Within PBEsol, monoclinic PtSi3C3Sn [Pm] is found to have a B_0 of 160 GPa. hexagonal close-packed lead (starting from the C2/m structure) was studied in r²SCAN, where its B_0 equals 45 GPa. Experimentally, it has a bulk modulus of 46.63 GPa (hcp, high-pressure phase, extrapolated to zero pressure, diamond anvil XRD).